First-principles data

We ran optB88-vdW//rev-vdW-DF2 on the surface reaction HCHO_ads → HCO_ads + H_ads on Mo(110) with 4.5 × 10¹⁴ cm⁻² of preadsorbed N(CH3)2 (periodic surface cell of 1.12 square nanometres) (remark: the same calculation in rev-vdW-DF2 missed its lab check on clean surfaces' barriers; the layer rearranges into a higher form than its reference, and a lower one may exist; any barrier to entering the layer is left out) and found that its ETS relative to the gas-phase reactant is -1.33 eV.